Simulation summary

Q: What does r²SCAN-D4/SMD//B3LYP-D4 give for aq. Cl2 oxidation of In(OH)2(H2O)-PH2 (In-P bond, InP cluster model) (3 more waters included explicitly, 1 mol dm⁻³ etchant, oxidation proceeds stepwise) (remark: this method missed its lab check; the change with temperature is unreliable; a lower path may exist; the metal has fewer neighbors than in many solids, so may react far more easily than its film; the metal may hold too few waters; ωB97M-V's barriers on metals are below measured ones)?
A: The log10(k_Eyring/s⁻¹) per bond at 80 °C with 1 mol/L etchant is 10.9.

Q: What does PBE0-D3(BJ)/SMD//B3LYP-D4 give for the splitting of the germanium–oxygen bond in Ge(OH)3-OH by the joint action of HF and the H3O⁺ cation in water (reactants plus 3 explicit H2O, preformed etchant complex conc. 1 M, associative mechanism) (remark: this method missed its lab check)?
A: The log10(k_Eyring/s⁻¹) per bond at 25 °C with 1 mol/L pre-associated etchant is 6.5.

Q: What does PBE0-D3(BJ)/SMD//B3LYP-D4 give for the aqueous cleavage of the Si-O bond of Si(OH)3-OH by water (helped by ethylenediamine) (1 M etchant, 3 more waters treated explicitly, associative channel) (remark: this method missed its lab check; the change with temperature is unreliable)?
A: The log10(k_Eyring/s⁻¹) per bond at 80 °C with 1 mol/L etchant is 3.8.

Task: estimate the PBE0-D3(BJ)/SMD//B3LYP-D4 result for neutral Ta–O bond hydrolysis in TaO(OH)2–OTaO(OH)2 (Ta2O5 cluster model) in water (pure-water hydrolysis, 3 explicit water molecules added) (remark: this method missed its lab check; the change with temperature is unreliable; the metal has fewer neighbors than in many solids, so may react far more easily than its film; the metal may hold too few waters; ωB97M-V's barriers on metals are below measured ones; forms with a further bridge, which can be much lower, were left out).
Answer: log10(k_Eyring/s⁻¹) per bond at 80 °C in pure water 5.0 and log10(k_Eyring/s⁻¹) per bond at 160 °C in pure water 6.4

Q: What does LC-ωPBE-D3(BJ)/SMD//B3LYP-D4 give for the aqueous cleavage of the Nb-N bond of NbO(OH)2-NHNbO(OH)2 (a cluster model of the oxidised surface of a nitride of Nb) by acid hydrolysis with H3O⁺ (3 further explicit waters, etchant at 1 mol/L, hydrolysis) (remark: this method missed its lab check; the change with temperature is unreliable; the metal has fewer neighbors than in many solids, so may react far more easily than its film; the metal may hold too few waters; ωB97M-V's barriers on metals are below measured ones; forms with a further bridge, which can be much lower, were left out)?
A: The log10(k_Eyring/s⁻¹) per bond at 80 °C with 1 mol/L etchant is 9.1 and the log10(k_Eyring/s⁻¹) per bond at 160 °C with 1 mol/L etchant is 10.0.

Task: estimate the LC-ωPBE-D3(BJ)/SMD//B3LYP-D4 result for Ge–H bond oxidation in Ge(GeH3)F2-H (germanium cluster model) by aqueous peracetic acid (PAA) (3 more waters included explicitly, 1 mol dm⁻³ etchant, oxidation proceeds stepwise) (remark: this method missed its lab check; the change with temperature is unreliable; ωB97M-V's barriers for Ge and SiGe are far above those from measured etch rates).
Answer: log10(k_Eyring/s⁻¹) per bond at 80 °C with 1 mol/L etchant -10.4

Q: What does r²SCAN-D4/SMD//B3LYP-D4 give for the oxidation of the Si-Si bond in the SiGe cluster model SiF3-Si(GeH3)3 by aqueous H2O2 (3 more waters included explicitly, 1 mol dm⁻³ etchant, oxidation proceeds stepwise) (remark: this method missed its lab check; the change with temperature is unreliable)?
A: The log10(k_Eyring/s⁻¹) per bond at 80 °C with 1 mol/L etchant is 6.5.

Q: What does ωB97M-V/C-PCM//B3LYP-D4 give for the aqueous In(OH)F(H2O)-NHIn(OH)2(H2O) + HF reaction (In–N cleavage, InN cluster model) (1 M etchant, 3 more waters treated explicitly, bond from the metal to the incoming group forms first) (remark: this method missed its lab check; the change with temperature is unreliable; the metal has fewer neighbors than in many solids, so may react far more easily than its film; the metal may hold too few waters; ωB97M-V's barriers on metals are below measured ones; forms with a further bridge, which can be much lower, were left out)?
A: The log10(k_Eyring/s⁻¹) per bond at 80 °C with 1 mol/L etchant is 2.1.

Q: What does r²SCAN-D4/SMD//B3LYP-D4 give for the aqueous cleavage of the Ge-O bond of Ge(GeH3)(OH)2-OGeH3 (a cluster model of germanium's native oxide) by water (3 further explicit waters, in pure water, associative path) (remark: this method missed its lab check; the change with temperature is unreliable)?
A: The log10(k_Eyring/s⁻¹) per bond at 80 °C in pure water is 0.2 and the log10(k_Eyring/s⁻¹) per bond at 160 °C in pure water is 0.7.

Q: What does LC-ωPBE-D3(BJ)/SMD//B3LYP-D4 give for the breaking of the Si-O bond in a cluster model of SiO2, Si(OH)F2-OSiH3, on reaction with OH⁻ in the aqueous phase (1 M etchant, 2 more waters treated explicitly, associative channel) (remark: this method missed its lab check; the change with temperature is unreliable)?
A: The log10(k_Eyring/s⁻¹) per bond at 80 °C with 1 mol/L etchant is 4.6.

Q: What does PBE0-D3(BJ)/SMD//B3LYP-D4 give for the aqueous oxidation of the Ge-H bond of Ge(GeH3)(SiH3)2-H (a cluster model of SiGe) by H2O2 (3 further explicit waters, etchant at 1 mol/L, one-step oxidation) (remark: this method missed its lab check; the change with temperature is unreliable; B3LYP-D4 and ωB97M-V disagree, so the saddle may be misplaced; ωB97M-V's barriers for Ge and SiGe are far above those from measured etch rates)?
A: The log10(k_Eyring/s⁻¹) per bond at 80 °C with 1 mol/L etchant is -6.8.

Q: What does PBE0-D3(BJ)/SMD//B3LYP-D4 give for the aqueous cleavage of the Si-N bond of Si(OSiH3)(NH2)2-NHSiH3 (a cluster model of silicon oxynitride) by H3PO4 with H3O⁺ (3 further explicit waters, etchant at 1 mol/L, its parts already together, associative path) (remark: this method missed its lab check; the change with temperature is unreliable; probably overstates the barrier, as another protonated group would leave first; ωB97M-V's Si-N barriers are far below those from measured etch rates)?
A: The log10(k_Eyring/s⁻¹) per bond at 80 °C with 1 mol/L pre-associated etchant is 6.9 and the log10(k_Eyring/s⁻¹) per bond at 160 °C with 1 mol/L pre-associated etchant is 7.8.

Task: estimate the PBE0-D3(BJ)/SMD//B3LYP-D4 result for water attack facilitated by H3PO4(aq) on the SiN_x model cluster Si(NH2)3-NH2 with rupture of the Si–N bond (1 M etchant, 3 more waters treated explicitly, associative channel) (remark: this method missed its lab check; the change with temperature is unreliable; ωB97M-V's Si-N barriers are far below those from measured etch rates).
Answer: log10(k_Eyring/s⁻¹) per bond at 80 °C with 1 mol/L etchant 8.0 and log10(k_Eyring/s⁻¹) per bond at 160 °C with 1 mol/L etchant 8.9

Task: estimate the PBE0-D3(BJ)/SMD//B3LYP-D4 result for the breaking of the Sn-O bond in a cluster model of SnO, Sn(OH)-OSnOH, on reaction with HF2⁻ in the aqueous phase (1 M etchant, 3 more waters treated explicitly, bond from the metal to the incoming group forms first) (remark: this method missed its lab check; the change with temperature is unreliable; rough, as its top isn't a saddle; the metal has fewer neighbors than in many solids, so may react far more easily than its film; the metal may hold too few waters; ωB97M-V's barriers on metals are below measured ones; forms with a further bridge, which can be much lower, were left out).
Answer: log10(k_Eyring/s⁻¹) per bond at 80 °C with 1 mol/L etchant 9.6

Q: What does r²SCAN-D4/SMD//B3LYP-D4 give for HF2⁻-mediated Si–Si scission of SiH3-SiH3 (a cluster representing silicon) in aqueous medium (1 M etchant, 4 more waters treated explicitly, associative channel) (remark: this method missed its lab check; the change with temperature is unreliable)?
A: The log10(k_Eyring/s⁻¹) per bond at 80 °C with 1 mol/L etchant is -2.3.

Q: What does PBE0-D3(BJ)/SMD//B3LYP-D4 give for the cleavage of the In–O bond by H2O2 (O–O bond retained) in water for the InCl2(H2O)-OIn(OH)2(H2O) cluster model of In2O3 (1 M etchant, 3 more waters treated explicitly, bond from the metal to the incoming group forms first) (remark: this method missed its lab check; the change with temperature is unreliable; the metal has fewer neighbors than in many solids, so may react far more easily than its film; the metal may hold too few waters; ωB97M-V's barriers on metals are below measured ones; forms with a further bridge, which can be much lower, were left out)?
A: The log10(k_Eyring/s⁻¹) per bond at 80 °C with 1 mol/L etchant is 7.9.